Computed values

Calculations on Tl2SeHI (P21/m, #11) with r²SCAN+rVV10 yield an electric field gradient (EFG) V_zz at iodine nuclei of 8.00 ×10²¹ V/m², a (V_xx − V_yy)/V_zz at the I site of 0.56, a magnitude of C_Q(I) of 133 MHz and a highest I NQR frequency of 37.9 MHz.
Calculations on TcFrF8 (P4/nmm, #129) with r2SCAN yield an electric field gradient (EFG) V_zz at francium nuclei of 18.5 ×10²¹ V/m², a (V_xx − V_yy)/V_zz at the Fr site of 0.00, an electric field gradient (EFG) V_zz at technetium nuclei of 10.6 ×10²¹ V/m², a (V_xx − V_yy)/V_zz at the Tc site of 0.00, a magnitude of C_Q(Tc) of 33.1 MHz and a highest Tc NQR frequency of 5.51 MHz.
With r2SCAN, we obtain for Lu2FeS4 (Fd-3m) an electric field gradient (EFG) V_zz at lutetium nuclei of 3.19 ×10²¹ V/m², a (V_xx − V_yy)/V_zz at the Lu site of 0.58, a magnitude of C_Q(Lu) of 269 MHz, a highest Lu NQR frequency of 55.7 MHz, an electric field gradient (EFG) V_zz at iron nuclei of 17.8 ×10²¹ V/m² and a (V_xx − V_yy)/V_zz at the Fe site of 0.00.
With r2SCAN, we obtain for SnInMg6 (P4/mmm, #123) an electric field gradient (EFG) V_zz at indium nuclei of -1.94 ×10²¹ V/m², a (V_xx − V_yy)/V_zz at the In site of 0.00, a magnitude of C_Q(In) of 36.3 MHz, a highest In NQR frequency of 6.05 MHz, an electric field gradient (EFG) V_zz at tin nuclei of 1.25 ×10²¹ V/m² and a (V_xx − V_yy)/V_zz at the Sn site of 0.00.
Calculations on DyCsGeI6 (P312, #149) with r²SCAN+rVV10 yield an electric field gradient (EFG) V_zz at cesium nuclei of -3.79 ×10²¹ V/m², a (V_xx − V_yy)/V_zz at the Cs site of 0.00, a magnitude of C_Q(Cs) of 0.314 MHz, a highest Cs NQR frequency of 0.067 MHz, an electric field gradient (EFG) V_zz at germanium nuclei of -0.64 ×10²¹ V/m² and a (V_xx − V_yy)/V_zz at the Ge site of 0.00.
With r2SCAN, we obtain for Cu4Tb3Si4 (Immm, #71) an electric field gradient (EFG) V_zz at copper nuclei of -2.04 ×10²¹ V/m², a (V_xx − V_yy)/V_zz at the Cu site of 0.64, a magnitude of C_Q(Cu) of 10.8 MHz and a highest Cu NQR frequency of 5.78 MHz.
Calculations on Ti7Sr2O16 (R-3, #148) with r2SCAN yield an electric field gradient (EFG) V_zz at strontium nuclei of -5.27 ×10²¹ V/m², a (V_xx − V_yy)/V_zz at the Sr site of 0.00, a magnitude of C_Q(Sr) of 38.9 MHz and a highest Sr NQR frequency of 6.48 MHz.
With r2SCAN, we obtain for Ir3Cu (R-3m) an electric field gradient (EFG) V_zz at copper nuclei of -1.76 ×10²¹ V/m², a (V_xx − V_yy)/V_zz at the Cu site of 0.00, a magnitude of C_Q(Cu) of 9.38 MHz and a highest Cu NQR frequency of 4.69 MHz.
With r²SCAN+U, we obtain for NpSrTlBr6 (P-31c, #163) an electric field gradient (EFG) V_zz at thallium nuclei of 1.33 ×10²¹ V/m², a (V_xx − V_yy)/V_zz at the Tl site of 0.00, an electric field gradient (EFG) V_zz at strontium nuclei of 1.71 ×10²¹ V/m², a (V_xx − V_yy)/V_zz at the Sr site of 0.00, a magnitude of C_Q(Sr) of 12.6 MHz and a highest Sr NQR frequency of 2.10 MHz.
With r2SCAN, we obtain for Pd3NiHf3As4 (Pm, #6) an electric field gradient (EFG) V_zz at nickel nuclei of 1.20 ×10²¹ V/m², a (V_xx − V_yy)/V_zz at the Ni site of 0.32, a magnitude of C_Q(Ni) of 4.69 MHz and a highest Ni NQR frequency of 2.39 MHz.
Calculations on AgKPO4 (Pna21, #33) with r2SCAN yield an electric field gradient (EFG) V_zz at potassium nuclei of 1.95 ×10²¹ V/m², a (V_xx − V_yy)/V_zz at the K site of 0.56, a magnitude of C_Q(K) of 2.84 MHz, a highest K NQR frequency of 1.49 MHz, an electric field gradient (EFG) V_zz at silver nuclei of 6.58 ×10²¹ V/m² and a (V_xx − V_yy)/V_zz at the Ag site of 0.66.
With r2SCAN, we obtain for copper germanide (Imm2, #44) an electric field gradient (EFG) V_zz at germanium nuclei of 5.68 ×10²¹ V/m², a (V_xx − V_yy)/V_zz at the Ge site of 0.69, a magnitude of C_Q(Ge) of 26.9 MHz and a highest Ge NQR frequency of 4.31 MHz.
Calculations on Al4PuCe (F-43m, #216) with r2SCAN yield an electric field gradient (EFG) V_zz at aluminum nuclei of 1.27 ×10²¹ V/m², a (V_xx − V_yy)/V_zz at the Al site of 0.09, a magnitude of C_Q(Al) of 4.49 MHz and a highest Al NQR frequency of 1.34 MHz.
With r2SCAN, we obtain for YMnRhSi2 (I-4m2) an electric field gradient (EFG) V_zz at yttrium nuclei of -1.90 ×10²¹ V/m², a (V_xx − V_yy)/V_zz at the Y site of 0.36, an electric field gradient (EFG) V_zz at manganese nuclei of -0.70 ×10²¹ V/m², a (V_xx − V_yy)/V_zz at the Mn site of 0.40, a magnitude of C_Q(Mn) of 5.62 MHz and a highest Mn NQR frequency of 1.64 MHz.
Calculations on InPtSr2O6 (P21/c, #14) with r2SCAN yield an electric field gradient (EFG) V_zz at strontium nuclei of -4.74 ×10²¹ V/m², a (V_xx − V_yy)/V_zz at the Sr site of 0.57, a magnitude of C_Q(Sr) of 34.9 MHz, a highest Sr NQR frequency of 5.67 MHz, an electric field gradient (EFG) V_zz at indium nuclei of 0.84 ×10²¹ V/m² and a (V_xx − V_yy)/V_zz at the In site of 0.84.
With r2SCAN, we obtain for CuCo2MnN (P4/mmm, #123) an electric field gradient (EFG) V_zz at nitrogen nuclei of -0.56 ×10²¹ V/m², a (V_xx − V_yy)/V_zz at the N site of 0.00, a magnitude of C_Q(N) of 0.277 MHz and a highest N NQR frequency of 0.207 MHz.